With optB86b-vdW, we obtain for a 5-layer-thick WSe2 film stacked AbA-CaC-AcA-CaC-AbA (sites labeled bottom to top, uppercase for anions and lowercase for cations) (remark: not checked against measurements; sensitive to the choice of valence shells) an E_b per interface of 25.12 meV/Å^2.